Relaxed structures from a DFT study of interstitial Cu at the Ga core of the 30° Shockley partial in GaSb (F-43m)

They can include metastable forms and reference structures, such as a clean host or a free molecule. Learned potentials proposed many of the starting structures, and made any amorphous part.

The defect in the dipole's cell (CuGa288Sb288, charge +1), relaxed in r2SCAN:
577
Lattice="23.1983 -21.2788 1.0439 21.9976 21.2788 -0.9209 0 0 17.3492" pbc="T T T"
Sb 13.515 10.176 -0.392
Ga 16.046 11.032 -0.258
Ga 31.074 11.065 -0.312
Sb 16.086 13.699 -0.254
Sb 18.607 6.635 -0.201
Sb 26.129 6.623 -0.165
Ga 21.117 7.509 -0.165
Ga 28.623 7.503 -0.222
Sb 21.088 10.165 -0.179
Sb 28.592 10.155 -0.227
Ga 23.594 11.044 -0.172
Ga 18.607 14.578 -0.15
Ga 26.095 14.588 -0.164
Ga 18.674 3.981 -0.128
Ga 26.2 3.97 -0.106
Sb 23.595 13.702 -0.134
Sb 18.673 17.241 -0.081
Sb 26.12 17.244 -0.084
Ga 21.196 18.157 -0.031
Sb 14.02 -0.482 0.149
Ga 16.463 0.449 0.057
Ga 23.828 0.431 0.051
Ga 14.036 -3.145 0.304
Ga 29.055 -3.096 0.26
Sb 34.136 -3.909 0.399
Ga 11.609 -6.827 0.501
Ga 34.188 -6.589 0.519
Sb 11.627 -4.214 0.509
Sb 9.079 -7.583 0.641
Ga 6.609 -3.131 0.773
Ga 36.664 -3.105 0.854
Sb 6.652 -0.453 0.936
Ga 4.218 0.482 1.049
Sb 44.613 -0.455 1.178
Ga 42.151 0.479 1.207
Sb 4.571 3.123 1.307
Sb 36.931 -0.448 1.383
Ga 7.127 3.989 1.376
Sb 7.182 6.65 1.478
Ga 37.296 4.073 1.582
Sb 37.353 6.707 1.655
Ga 9.719 7.497 1.691
Sb 12.362 3.044 1.831
Sb 34.837 3.193 1.826
Ga 32.359 7.564 1.799
Sb 32.341 10.202 1.827
Ga 12.255 11.09 1.75
Ga 14.868 3.973 1.947
Sb 14.812 6.633 1.86
Sb 29.886 6.635 1.937
Sb 17.313 10.171 1.93
Sb 10.37 -0.675 2.005
Ga 29.945 3.98 2.005
Sb 22.375 6.623 2.013
Ga 17.331 7.511 1.953
Ga 24.875 7.503 2.005
Sb 24.843 10.156 1.993
Ga 19.829 11.046 1.988
Ga 27.341 11.036 1.95
Sb 19.846 13.706 2.027
Sb 27.333 13.687 1.984
Ga 22.357 14.594 2.046
Sb 32.548 -0.433 2.131
Sb 19.943 3.09 2.065
Sb 27.462 3.087 2.065
Ga 22.444 3.97 2.076
Sb 22.403 17.253 2.135
Ga 24.911 18.154 2.113
Sb 25.131 -0.455 2.21
Ga 20.097 0.442 2.24
Ga 27.622 0.434 2.167
Ga 22.785 -17.253 2.346
Sb 17.61 -0.45 2.287
Ga 12.738 0.436 2.262
Sb 20.278 -18.143 2.37
Sb 22.84 -14.6 2.429
Ga 25.351 -13.72 2.441
Ga 22.829 -6.64 2.438
Sb 22.766 -3.987 2.368
Ga 17.753 -3.103 2.394
Ga 25.267 -3.106 2.372
Ga 17.852 -13.703 2.493
Sb 17.853 -11.055 2.521
Sb 25.37 -11.063 2.472
Ga 20.352 -10.173 2.472
Ga 27.885 -10.186 2.518
Sb 20.328 -7.522 2.455
Sb 27.873 -7.528 2.492
Ga 15.313 -6.661 2.535
Sb 15.272 -4.007 2.481
Sb 30.336 -3.981 2.476
Ga 32.838 -3.054 2.526
Ga 30.387 -6.641 2.573
Ga 10.337 -3.264 2.615
Sb 32.939 -11.1 2.683
Ga 12.848 -10.219 2.661
Sb 12.834 -7.578 2.694
Sb 35.467 -7.502 2.733
Ga 34.838 0.698 2.734
Ga 7.827 -6.715 2.827
Cu 38.792 -1.615 2.753
Sb 7.842 -4.072 2.887
Ga 38.034 -6.755 2.966
Sb 37.944 -4.056 3.03
Ga 8.115 0.452 2.994
Ga 40.674 -3.159 3.152
Sb 3.052 -0.457 3.222
Ga 0.582 0.466 3.287
Sb 41.016 -0.417 3.431
Sb 8.436 3.067 3.53
Ga 38.494 0.58 3.699
Sb 38.546 3.209 3.733
Ga 36.108 7.562 3.848
Ga 11.002 3.882 3.923
Sb 10.996 6.573 3.893
Sb 13.515 10.176 3.949
Ga 33.626 4.165 3.98
Sb 33.59 6.773 3.978
Ga 13.516 7.495 4.003
Ga 31.093 11.054 4.021
Sb 18.6 6.627 4.139
Ga 28.634 7.517 4.111
Sb 28.598 10.167 4.108
Ga 16.04 11.046 4.088
Sb 16.068 13.717 4.136
Sb 16.152 3.089 4.159
Sb 31.209 3.09 4.157
Ga 18.667 3.971 4.213
Ga 26.203 3.97 4.228
Sb 26.141 6.624 4.169
Ga 21.111 7.506 4.174
Sb 21.089 10.163 4.158
Ga 23.596 11.047 4.165
Sb 23.606 13.706 4.202
Ga 18.589 14.593 4.195
Ga 26.11 14.593 4.171
Sb 26.158 17.253 4.249
Ga 31.284 0.41 4.303
Sb 23.713 3.086 4.254
Sb 18.627 17.26 4.313
Ga 21.159 18.156 4.314
Sb 21.394 -0.451 4.394
Sb 28.812 -0.454 4.388
Ga 16.294 0.444 4.426
Ga 23.879 0.436 4.371
Sb 24.004 -18.153 4.513
Ga 26.529 -17.257 4.528
Ga 21.507 -3.103 4.527
Sb 13.793 -0.477 4.543
Ga 19.067 -17.248 4.57
Sb 19.095 -14.595 4.646
Sb 26.599 -14.601 4.614
Ga 21.597 -13.712 4.609
Sb 21.602 -11.058 4.639
Ga 24.109 -10.179 4.637
Sb 24.087 -7.524 4.617
Ga 19.075 -6.643 4.625
Ga 26.597 -6.649 4.645
Sb 19.017 -3.992 4.56
Sb 26.536 -3.995 4.566
Ga 14.009 -3.126 4.644
Ga 29.039 -3.099 4.608
Ga 29.124 -13.724 4.68
Sb 29.157 -11.059 4.702
Ga 16.605 -10.179 4.701
Sb 16.582 -7.531 4.689
Sb 14.119 -11.084 4.795
Ga 31.683 -10.18 4.824
Sb 31.696 -7.501 4.766
Ga 11.547 -6.652 4.847
Sb 34.217 -3.878 4.768
Ga 34.217 -6.566 4.87
Sb 11.523 -3.982 4.861
Sb 9.073 -7.577 4.978
Ga 6.67 -3.143 5.103
Ga 36.783 -3.09 5.248
Sb 6.919 -0.477 5.211
Ga 34.901 0.702 5.237
Ga 4.422 0.455 5.338
Sb 44.53 -0.456 5.564
Sb 4.599 3.112 5.633
Ga 42.07 0.472 5.743
Ga 7.142 3.981 5.694
Sb 37.183 -0.461 5.756
Sb 7.193 6.645 5.803
Ga 37.33 4.088 5.956
Sb 37.363 6.719 6
Ga 9.725 7.497 6.022
Sb 34.868 3.21 6.084
Ga 12.254 11.093 6.089
Sb 12.323 3.024 6.188
Sb 14.8 6.617 6.203
Ga 32.353 7.572 6.182
Sb 32.34 10.208 6.185
Ga 14.849 3.95 6.292
Ga 29.937 3.985 6.304
Sb 22.378 6.624 6.347
Sb 29.88 6.639 6.275
Ga 17.322 7.501 6.291
Ga 24.878 7.502 6.336
Sb 17.309 10.163 6.267
Sb 24.842 10.155 6.329
Ga 19.826 11.045 6.321
Ga 27.34 11.032 6.289
Sb 27.327 13.682 6.328
Sb 32.734 -0.383 6.419
Sb 19.949 3.09 6.399
Sb 27.456 3.088 6.404
Ga 22.448 3.97 6.412
Sb 19.847 13.707 6.359
Ga 22.359 14.593 6.378
Ga 24.918 18.157 6.434
Ga 20.124 0.441 6.536
Ga 27.576 0.435 6.547
Sb 22.408 17.252 6.46
Sb 17.645 -0.456 6.557
Sb 25.098 -0.457 6.575
Sb 20.257 -18.144 6.744
Ga 22.772 -17.255 6.698
Sb 22.763 -3.988 6.712
Ga 17.755 -3.108 6.717
Ga 25.262 -3.108 6.714
Sb 22.833 -14.601 6.773
Ga 17.86 -13.696 6.832
Ga 25.345 -13.712 6.783
Sb 25.371 -11.056 6.81
Ga 20.354 -10.171 6.815
Sb 20.326 -7.52 6.799
Sb 27.885 -7.517 6.827
Ga 22.827 -6.641 6.781
Sb 15.275 -4.012 6.8
Sb 30.362 -3.959 6.808
Ga 12.571 0.42 6.762
Sb 17.856 -11.05 6.862
Ga 27.888 -10.177 6.859
Ga 15.32 -6.665 6.86
Ga 30.404 -6.624 6.906
Ga 32.872 -3.018 6.859
Sb 32.942 -11.101 7.02
Ga 12.848 -10.223 6.963
Sb 12.838 -7.584 6.958
Sb 35.466 -7.505 7.08
Ga 10.307 -3.26 7.139
Ga 7.82 -6.726 7.171
Ga 37.991 -6.654 7.335
Sb 7.818 -4.087 7.26
Sb 38.034 -3.988 7.435
Ga 40.572 -3.114 7.537
Sb 3.117 -0.453 7.484
Ga 7.941 0.478 7.499
Ga 0.647 0.461 7.576
Sb 10.293 -0.668 7.751
Sb 40.757 -0.455 7.845
Sb 8.396 3.09 7.886
Ga 38.282 0.503 8.002
Sb 38.517 3.157 8.103
Sb 10.986 6.58 8.234
Ga 36.104 7.576 8.192
Ga 10.98 3.894 8.272
Ga 33.634 4.015 8.31
Sb 33.623 6.67 8.308
Ga 13.51 7.498 8.341
Sb 13.515 10.177 8.285
Sb 28.592 10.154 8.447
Ga 16.041 11.049 8.422
Ga 31.075 11.064 8.361
Sb 16.172 3.086 8.495
Sb 31.171 3.123 8.486
Ga 18.674 3.981 8.546
Sb 18.607 6.634 8.474
Sb 26.129 6.623 8.509
Ga 21.117 7.511 8.508
Ga 28.623 7.503 8.452
Sb 21.087 10.167 8.495
Ga 23.594 11.045 8.502
Sb 16.069 13.715 8.451
Sb 23.594 13.702 8.541
Ga 18.592 14.591 8.529
Ga 26.094 14.587 8.51
Ga 31.398 0.482 8.563
Sb 23.708 3.083 8.594
Ga 26.2 3.971 8.567
Sb 18.659 17.25 8.623
Sb 26.118 17.243 8.589
Ga 21.182 18.155 8.649
Sb 21.34 -0.451 8.744
Sb 28.909 -0.446 8.689
Ga 16.464 0.448 8.731
Ga 23.828 0.431 8.723
Sb 24.019 -18.157 8.845
Sb 14.021 -0.483 8.823
Ga 26.54 -17.26 8.854
Ga 19.023 -17.248 8.932
Sb 26.604 -14.604 8.943
Sb 19 -3.987 8.899
Sb 26.548 -3.986 8.9
Ga 21.492 -3.102 8.865
Ga 29.056 -3.095 8.939
Sb 19.082 -14.596 8.992
Ga 21.586 -13.715 8.952
Ga 29.131 -13.735 9.011
Sb 21.604 -11.06 8.978
Sb 29.158 -11.068 9.037
Ga 16.593 -10.181 9.04
Ga 24.111 -10.177 8.977
Sb 16.566 -7.531 9.03
Sb 24.095 -7.522 8.954
Ga 19.06 -6.641 8.965
Ga 26.605 -6.642 8.98
Ga 14.037 -3.145 8.978
Sb 14.094 -11.057 9.136
Sb 31.687 -7.505 9.106
Sb 34.217 -3.88 9.106
Ga 31.68 -10.183 9.16
Ga 11.61 -6.828 9.175
Ga 34.204 -6.567 9.209
Sb 11.628 -4.215 9.182
Sb 9.079 -7.584 9.314
Ga 6.608 -3.132 9.446
Ga 36.76 -3.039 9.603
Sb 6.655 -0.455 9.61
Ga 4.222 0.481 9.725
Sb 44.604 -0.458 9.862
Ga 42.135 0.454 9.95
Sb 4.572 3.122 9.982
Sb 36.928 -0.397 10.111
Ga 7.128 3.989 10.05
Sb 7.182 6.65 10.153
Ga 37.311 4.066 10.31
Sb 37.354 6.702 10.338
Ga 9.719 7.498 10.366
Ga 12.254 11.093 10.425
Sb 12.363 3.043 10.505
Sb 34.83 3.221 10.507
Sb 14.813 6.632 10.534
Ga 32.357 7.567 10.477
Sb 32.34 10.204 10.502
Ga 14.869 3.973 10.621
Sb 29.885 6.637 10.612
Ga 17.331 7.513 10.626
Sb 17.312 10.172 10.603
Ga 27.342 11.036 10.624
Sb 10.371 -0.676 10.678
Sb 19.944 3.089 10.738
Sb 27.46 3.088 10.739
Ga 22.445 3.97 10.75
Ga 29.942 3.983 10.681
Sb 22.375 6.624 10.686
Ga 24.876 7.503 10.679
Sb 24.843 10.157 10.666
Ga 19.827 11.05 10.661
Sb 19.842 13.709 10.7
Sb 27.333 13.687 10.658
Ga 22.352 14.594 10.72
Sb 32.516 -0.434 10.81
Ga 27.618 0.436 10.841
Sb 22.401 17.252 10.81
Ga 24.909 18.151 10.787
Sb 25.128 -0.455 10.883
Ga 12.739 0.436 10.936
Ga 20.099 0.441 10.915
Ga 22.774 -17.26 11.028
Sb 22.763 -3.987 11.042
Ga 25.263 -3.106 11.045
Sb 17.611 -0.45 10.962
Sb 20.269 -18.16 11.065
Sb 22.837 -14.606 11.107
Ga 25.348 -13.722 11.117
Sb 25.369 -11.065 11.147
Ga 20.351 -10.173 11.148
Sb 20.327 -7.521 11.129
Ga 22.828 -6.64 11.113
Sb 30.344 -3.98 11.149
Ga 17.753 -3.102 11.069
Ga 17.847 -13.699 11.176
Sb 17.852 -11.053 11.197
Ga 27.884 -10.187 11.193
Sb 27.873 -7.528 11.166
Ga 15.313 -6.66 11.21
Ga 30.387 -6.64 11.247
Sb 15.272 -4.006 11.156
Ga 32.851 -3.053 11.2
Ga 12.847 -10.217 11.339
Ga 10.337 -3.264 11.288
Ga 34.801 0.711 11.347
Sb 32.94 -11.101 11.358
Sb 12.834 -7.577 11.369
Sb 35.473 -7.505 11.41
Ga 7.827 -6.716 11.501
Sb 7.842 -4.073 11.56
Ga 38.005 -6.659 11.65
Sb 38.061 -3.996 11.737
Ga 8.117 0.451 11.668
Ga 40.609 -3.127 11.842
Sb 3.056 -0.46 11.896
Ga 0.587 0.458 11.964
Sb 40.89 -0.473 12.089
Ga 38.425 0.398 12.196
Sb 8.436 3.067 12.204
Sb 38.541 3.089 12.413
Ga 36.108 7.563 12.526
Ga 11.002 3.881 12.597
Sb 10.996 6.572 12.567
Sb 13.516 10.174 12.621
Ga 33.62 4.174 12.664
Sb 33.588 6.78 12.657
Ga 13.517 7.495 12.676
Ga 31.093 11.053 12.698
Sb 16.152 3.089 12.834
Sb 31.205 3.094 12.832
Sb 18.6 6.626 12.811
Sb 26.14 6.624 12.844
Ga 21.111 7.506 12.847
Ga 28.633 7.518 12.787
Sb 21.089 10.163 12.83
Sb 28.598 10.168 12.784
Ga 23.596 11.047 12.839
Ga 16.039 11.052 12.758
Sb 16.06 13.718 12.786
Ga 26.111 14.593 12.845
Sb 23.713 3.087 12.929
Ga 18.668 3.97 12.887
Ga 26.203 3.97 12.904
Sb 23.607 13.705 12.874
Ga 18.583 14.592 12.871
Sb 26.159 17.252 12.922
Ga 23.88 0.436 13.047
Ga 31.267 0.414 12.984
Sb 18.637 17.251 12.969
Ga 21.159 18.152 12.992
Sb 21.395 -0.45 13.07
Sb 28.8 -0.455 13.064
Ga 16.295 0.444 13.101
Sb 24.004 -18.159 13.188
Ga 19.022 -17.265 13.25
Ga 26.527 -17.259 13.202
Sb 19.016 -3.991 13.235
Sb 26.53 -3.997 13.236
Ga 21.507 -3.102 13.202
Sb 13.794 -0.477 13.218
Sb 19.085 -14.609 13.321
Sb 26.598 -14.604 13.289
Ga 21.585 -13.72 13.283
Sb 21.598 -11.064 13.314
Ga 24.105 -10.182 13.311
Sb 24.085 -7.528 13.291
Ga 26.594 -6.651 13.318
Ga 19.075 -6.642 13.3
Ga 14.009 -3.126 13.319
Ga 29.031 -3.1 13.272
Ga 29.122 -13.725 13.355
Sb 29.155 -11.062 13.376
Ga 16.603 -10.176 13.376
Sb 16.582 -7.529 13.364
Sb 31.692 -7.505 13.439
Sb 34.236 -3.882 13.434
Sb 14.119 -11.083 13.472
Ga 31.681 -10.182 13.498
Ga 11.546 -6.65 13.522
Ga 34.211 -6.569 13.535
Sb 11.522 -3.98 13.536
Sb 9.073 -7.577 13.653
Ga 6.671 -3.144 13.777
Ga 36.804 -3.082 13.906
Sb 6.922 -0.479 13.885
Ga 34.892 0.7 13.858
Ga 4.426 0.454 14.01
Sb 44.519 -0.459 14.23
Ga 42.046 0.453 14.312
Sb 4.6 3.111 14.306
Sb 37.175 -0.466 14.373
Ga 7.142 3.98 14.368
Sb 7.193 6.644 14.477
Ga 37.339 4.063 14.592
Sb 37.364 6.699 14.669
Ga 9.725 7.495 14.695
Sb 34.871 3.199 14.751
Ga 12.253 11.089 14.76
Sb 12.323 3.025 14.862
Sb 14.8 6.616 14.877
Ga 32.353 7.572 14.862
Sb 17.312 10.159 14.933
Sb 32.339 10.208 14.863
Ga 14.848 3.949 14.967
Ga 29.935 3.986 14.979
Sb 22.377 6.624 15.022
Sb 29.879 6.64 14.951
Ga 17.322 7.498 14.963
Ga 24.878 7.502 15.012
Sb 24.842 10.155 15.003
Ga 19.828 11.039 14.996
Ga 27.34 11.032 14.965
Sb 19.852 13.699 15.026
Sb 27.327 13.682 15.003
Sb 32.735 -0.377 15.084
Sb 19.949 3.091 15.074
Sb 27.455 3.088 15.081
Ga 22.448 3.97 15.087
Ga 22.362 14.592 15.05
Sb 22.417 17.25 15.131
Ga 24.924 18.157 15.108
Sb 17.645 -0.455 15.232
Ga 20.124 0.442 15.211
Ga 27.575 0.435 15.227
Sb 25.097 -0.457 15.252
Sb 20.253 -18.161 15.401
Ga 22.762 -17.26 15.367
Sb 22.83 -14.606 15.444
Sb 22.763 -3.989 15.386
Ga 17.755 -3.107 15.392
Ga 25.262 -3.108 15.387
Ga 12.57 0.42 15.437
Ga 17.853 -13.697 15.499
Ga 25.341 -13.716 15.456
Sb 17.854 -11.05 15.535
Sb 25.368 -11.059 15.484
Ga 20.352 -10.172 15.488
Ga 27.884 -10.181 15.532
Sb 20.325 -7.521 15.473
Sb 27.879 -7.521 15.501
Ga 15.319 -6.663 15.536
Ga 22.826 -6.641 15.455
Sb 15.275 -4.011 15.476
Sb 30.346 -3.964 15.469
Ga 32.846 -3.016 15.493
Ga 12.847 -10.22 15.637
Sb 12.837 -7.581 15.633
Ga 30.396 -6.629 15.576
Sb 32.941 -11.104 15.693
Sb 35.464 -7.51 15.746
Ga 7.82 -6.726 15.846
Ga 10.306 -3.259 15.815
Sb 7.817 -4.086 15.935
Ga 37.992 -6.663 15.988
Sb 38.038 -4.001 16.091
Ga 40.58 -3.119 16.187
Sb 3.118 -0.452 16.154
Ga 0.646 0.46 16.233
Ga 7.94 0.478 16.175
Sb 10.292 -0.668 16.428
Sb 40.776 -0.457 16.47
Ga 38.299 0.477 16.613
Sb 8.396 3.09 16.561
Sb 38.516 3.137 16.753
Ga 10.979 3.893 16.947
Sb 10.985 6.58 16.908
Ga 36.105 7.574 16.852
Ga 33.639 4.002 16.974
Sb 33.627 6.66 16.984
Ga 13.51 7.497 17.016
Ga 31.409 0.479 17.234
Sb 16.171 3.086 17.17
Sb 31.173 3.12 17.159
Sb 23.708 3.083 17.27
Sb 21.339 -0.451 17.42
Sb 28.917 -0.447 17.366
Sb 24.019 -18.158 17.512
Ga 26.54 -17.262 17.526
Ga 21.494 -3.102 17.541
Ga 19.02 -17.252 17.583
Sb 26.603 -14.607 17.616
Ga 21.585 -13.717 17.621
Sb 24.095 -7.523 17.628
Ga 19.06 -6.641 17.64
Sb 19.001 -3.988 17.574
Sb 26.547 -3.986 17.574
Sb 19.08 -14.599 17.656
Ga 29.128 -13.739 17.684
Sb 21.603 -11.062 17.651
Sb 29.152 -11.074 17.711
Ga 16.593 -10.182 17.713
Ga 24.11 -10.178 17.65
Sb 16.566 -7.532 17.705
Ga 26.604 -6.643 17.654
Sb 14.094 -11.059 17.807
Ga 31.674 -10.193 17.833
Sb 31.674 -7.518 17.778
